Calculated properties

transition-state theory on r2SCAN+rVV10 gives tris(methylcyclopentadienyl)yttrium adsorbed on a full inhibitor layer of (dimethylamino)trimethylsilane (bound by SiMe3(NMe2) → SiC5H14N* + ½ H2; 2.0 per nm²) on bare W(110) (1.48 nm² cell) (remark: not checked against measurements; with estimated vibrations) a Arrhenius activation energy of molecular desorption (250 °C) of 0.95 eV, a log10 of the prefactor of molecular desorption in s⁻¹ (250 °C) of 19.9, a log10 of the rate constant of molecular desorption in s⁻¹ (150 °C) of 8.5, a log10 of the rate constant of molecular desorption in s⁻¹ (250 °C) of 10.7 and a log10 of the rate constant of molecular desorption in s⁻¹ (350 °C) of 12.1.
optB88-vdW//r2SCAN+rVV10 gives H2 adsorbed on amorphous SiO2 with 4.1 OH per nm², carrying the product of O-H* + Ru(acac)2(CO)2 → O-Ru(acac)(CO)2* + Hacac (1.45 nm² periodic slab model) (remark: not checked against measurements; one patch of a glass that a learned potential made; the precursor's own reaction is doubtful; the slab has a lower form) a molecular adsorption energy (negative if bound) of -0.66 eV.
ωB97M-V//r2SCAN+rVV10 gives the reaction O-H* + MoCp2H2 → O-MoH(C5H5)2* + H2 (MoCp2H2 = bis(cyclopentadienyl)dihydridomolybdenum) on amorphous HfO2 with 6.7 OH per 100 Å² of surface (1.19 nm² periodic slab model) (remark: r2SCAN+rVV10 missed its lab check on barriers; one patch of a glass that a learned potential made) an activation barrier (from the adsorbed state) of 2.40 eV and a transition-state energy (relative to the separated reactants) of 0.87 eV.
optB88-vdW//r2SCAN+rVV10 predicts that the reaction [C6H6N]* + TiBr4 → Br* + [C6H6N]TiBr3 at a full inhibitor layer of aniline (bound by aniline → C6H6N* + ½ H2; 4.5 per nm²) on TiN(100) (clean surface) (1.78 nm² periodic slab model) (remark: not checked against measurements) has a transition-state energy (relative to the separated reactants) of 1.60 eV and an activation barrier (from the adsorbed state) of 2.17 eV.
transition-state theory on r2SCAN+rVV10 gives the reaction NiCp2 → C10H9Ni* + H* (by C-H scission; NiCp2 = bis(cyclopentadienyl)nickel) at a full inhibitor layer of aniline (bound by aniline → C6H6N* + ½ H2; 1.9 per nm²) on Ru(0001) (clean surface) (supercell area 1.57 nm², p_gas = 10 Pa) (remark: not checked against measurements; from a constrained structure, not a true saddle; the top may be a constrained point on the way into the layer; with estimated vibrations) a Arrhenius activation energy of the reaction from the adsorbed state (250 °C) of 0.04 eV, a log10 of the prefactor of the reaction from the adsorbed state in s⁻¹ (250 °C) of 10.2, a log10 of the rate constant of the reaction from the adsorbed state in s⁻¹ (250 °C) of 9.9, a log10 of the reverse rate constant in s⁻¹ (250 °C) of 4.9 and a log10 of the reaction probability per collision (250 °C) of -0.1.
HSE06-D3(BJ)//r2SCAN+rVV10 gives the reaction O-H* + Hf(NMe2)4 → O-Hf(NMe2)3* + HNMe2 (Hf(NMe2)4 = tetrakis(dimethylamido)hafnium) at a full inhibitor layer of pyridine (bound by pyridine → C5H4N* + H*; 2.0 per nm²) on a-MoO3 with 4.1 OH/nm² (Mo native oxide model) (1.46 nm² periodic slab model) (remark: not checked against measurements; a structure isn't fully relaxed; its electronic state is in doubt; one patch of a glass that a learned potential made) a reaction energy (from the separated reactants to the adsorbed products) of -1.72 eV.
r2SCAN+rVV10 gives HfCl4 adsorbed on a full inhibitor layer of trimethoxy(propyl)silane (bound by Si(nPr)(OMe)3 → SiC6H15O3* + ½ H2; 1.4 per nm²), less one molecule per cell, on Co(0001) (clean surface) (1.47 nm² periodic slab model) (remark: not checked against measurements; the inhibitors move aside, over an unknown barrier) a molecular adsorption energy (negative if bound) of -2.35 eV.
RPBE//r2SCAN+rVV10 predicts that the reaction Hf(NEtMe)4 → Hf(NEtMe)3* + NEtMe* (Hf(NEtMe)4 = tetrakis(ethylmethylamido)hafnium) on (110)-oriented Mo with a (2×1) superstructure of O in threefold hollows (one O per two surface Mo atoms) (1.12 nm² periodic slab model) (remark: not checked against measurements) has a reaction energy (from the separated reactants to the adsorbed products) of 1.72 eV.